First-principles data

Formula & System & Functional & Remark & Quadrupole coupling C_Q of ¹⁷O [MHz] \\
\hline
amorphous In-Ga-O with In:Ga = 1:2 & O atom (bonded to 1 In and 2 Ga at 1.83 to 2.20 Å), sample 7, generated by quenching, no defect introduced & LAK on r2SCAN geometries & such values missed their lab check; a learned potential made the glass & 5.08 \\
amorphous In-Ga-O with In:Ga = 2:1 & O atom (bonded to 2 In and 2 Ga; 3.04 Å from the defect) at interstitial H (charge -1; as a hydroxyl; nearest metals Ga at 2.4 Å, In at 2.5 Å, In at 2.6 Å, In at 2.6 Å and In at 2.9 Å) & HSE06 on r2SCAN geometries & such values missed their lab check; a learned potential made the glass; it may ionize in a larger cell; metals trap two of the electrons, and in HSE06 such forms are almost never as stable as charge +1 & 3.75 \\
amorphous Ga-Zn oxide (Ga:Zn = 5:1) & O atom (bonded to 3 Ga; 2.91 Å from the defect) at interstitial H (charge -1; as H on metal; nearest metals Ga at 1.5 Å, Ga at 2.5 Å, Ga at 2.8 Å, Ga at 2.9 Å and Ga at 2.9 Å) & LAK on r2SCAN geometries & such values missed their lab check; a learned potential made the glass; usually not the lowest form at this charge; includes a lasting rearrangement of the glass & 5.00 \\
amorphous 2:3:1 indium-gallium-zinc oxide & O atom (bonded to 1 In and 2 Ga; 3.60 Å from the defect) at an O vacancy (charge +2; the missing O was bonded to 1 In and 2 Ga; nearest metals In at 2.0 Å, Ga at 2.3 Å, Ga at 2.5 Å, Ga at 3.5 Å and Ga at 3.7 Å) & HSE06 on r2SCAN geometries & such values missed their lab check; a learned potential made the glass; includes a lasting rearrangement of the glass & 4.60 \\